Computed values

rhombohedral Bi3SbTe6 (R-3m), Te(3d5/2) photoemission peak
functional: hybrid DFT (HSE06)
binding energy from the valence band top: 569.12 eV

hexagonal SrNiO3 (strontium nickelate) (P63mc), Sr(3d) photoemission peak, reference: strontium, in space group 225
functional: DFT (r2SCAN)
binding energy from the valence band top: 131.62 eV
binding energy shift: -2.58 eV
initial state part of the shift: -4.18 eV
screening part of the shift: 1.60 eV

ZnCN2 (I-42d), C 1s core level
functional: hybrid DFT (HSE06)
binding energy from the valence band top: 284.54 eV

hexagonal boron nitride, B(1s) photoemission peak, reference: ZrB2, in space group 191
functional: DFT (r2SCAN)
binding energy from the valence band top: 188.29 eV
binding energy shift: 0.39 eV
initial state part of the shift: -1.86 eV
screening part of the shift: 2.25 eV